Computed values

Within r2SCAN meta-GGA, F on O's site next to Ti on Zr's site in monoclinic ZrO2 (P21/c) (charge +1, on the O site with 3 Zr at 2.05 to 2.16 Å) (remark: such values missed their lab check, which had only other elements) is found to have an initial-state Zr 3d core-level binding energy shift relative to the pristine crystal for an atom 2.8 Å from the defect center of 0.36 eV, an initial-state Zr 3d core-level binding energy shift relative to the pristine crystal for an atom 3.2 Å from the defect center of 0.44 eV, an initial-state Zr 3d core-level binding energy shift relative to the pristine crystal for an atom 3.8 Å from the defect center of 0.30 eV and an initial-state Zr 3d core-level binding energy shift relative to the pristine crystal for an atom 4.4 Å from the defect center of 0.07 eV.